Calculated properties

Compound & Space group & Case & Functional & Remark & Electron work function [eV] \\
\hline
Co4Ni3 & P63/m & (0001) surface, 7.9 Å film & DFT-PBEsol & - & 5.19 \\
L12 TiRh3 (111) & - & 13.2 Å thick film & DFT (LDA) & - & 5.03 \\
orthorhombic UMoC2 (001) & Pnma & 11.0 Å thick film & DFT-HSE06 & - & 4.97 \\
tetragonal YSc2Pd3 (110) & P4/mmm & 4.7 Å thick film & r2SCAN+D3(BJ) & - & 3.20 \\
tetragonal CeSi2 (110) & I4_1/amd & 10.0 Å thick film & BEEF-vdW & - & 3.90 \\
Ta2Se & - & neutral Ta vacancy (14-fold site) in a sheet, 54-atom cell & optB88-vdW & - & 4.02 \\
orthorhombic ZrPd2Cu (100) & Pmmn & 9.1 Å thick film & r2SCAN+rVV10 & - & 4.42 \\
hexagonal CaBi (10-10) & P6_3/mmc & 8.4 Å thick film & r2SCAN+SOC & doubtful & 2.62 \\
Sn3Si6C & Imm2 & (010) surface, 5.9 Å film & DFT-r2SCAN & doubtful & 4.71 \\
Mn2Fe3Al4 & - & slab cut parallel to the (10-10) plane, roughly 14 angstroms thick, using the ordered phase's crystallographic axes & optB88-vdW & - & 4.10 \\
InVSe2 & P-6m2 & (11-20) surface, 6.6 Å film & HISS & - & 5.02 \\
Y2ZrIr3 & P63/mmc & (10-10) surface, 14.6 Å film & DFT (LDA) & - & 3.06 \\
tetragonal CaPtZnAl2 (100) & I4mm & 8.2 Å thick film & DFT-PBEsol & - & 3.94 \\
orthorhombic Sr2AgGa (010) & Amm2 & 6.8 Å thick film & DFT-PBEsol & - & 3.02 \\
SrLa2 & I4/mmm & (110) surface, 10.6 Å film & DFT-PBEsol & - & 2.70 \\
cubic IrRhZnSn (110) & F-43m & 8.8 Å thick film & TM & - & 4.86 \\